Calculated properties

Ti6ScB4N5 (R3m, no. 160) by DFT-PBEsol => formation energy per atom -1.62 eV per atom
Cd2In6Sn2AsP9 (P2) by r²SCAN+rVV10 => formation energy per atom -0.27 eV per atom
Bi2CaLi2 (P-3m1, no. 164) by DFT (r2SCAN) => formation energy per atom -0.54 eV per atom
TiV4C (I4/mmm) by DFT-PBEsol => formation energy per atom -0.30 eV per atom
WTe3O12 (R-3, no. 148) by DFT (r2SCAN) => formation energy per atom -1.27 eV per atom
In4MgP4Te (P1, no. 1) by r²SCAN+rVV10 => formation energy per atom -0.44 eV per atom
RuSc3C4 (Immm, no. 71) by DFT (r2SCAN) => formation energy per atom -0.58 eV per atom
V2CaO4 (P2/c, no. 13) by r²SCAN+U => formation energy per atom -2.79 eV per atom
BeZnTe2 (P-4m2, no. 115) by DFT (r2SCAN) => formation energy per atom -0.50 eV per atom
Ti4ON3 (Pm-3m, no. 221) by DFT (r2SCAN) => formation energy per atom -2.10 eV per atom
CaHg2Sb2 (I41/amd) by DFT (r2SCAN) => formation energy per atom -0.39 eV per atom
PtNiO4 (P4_122, no. 91) by r²SCAN+U => formation energy per atom -0.68 eV per atom